Calculated properties

RbTlTe [R3m] / MGGAC / electron effective mass 0.48 electron masses
BaP2B2O7 [R-3m] / r²SCAN / electron effective mass 1.09 electron masses